Simulation summary

At the r²SCAN level, Nb replacing Al in ordered Sc0.125Al0.875N (Cm) (ordered-alloy cell, site 2a, N coordination number 4, mean interatomic distance to these N atoms 1.91 Å) shows a Nb–N nearest-neighbour bond length for charge +1 of 1.98 Å, an off-centre displacement of the Nb atom at charge +1 of 0.09 Å, a Nb–N nearest-neighbour bond length for charge 0 of 2.07 Å, an off-centre displacement of the Nb atom at charge 0 of 0.30 Å, a Nb–N nearest-neighbour bond length for charge -1 of 2.08 Å and an off-centre displacement of the Nb atom at charge -1 of 0.44 Å.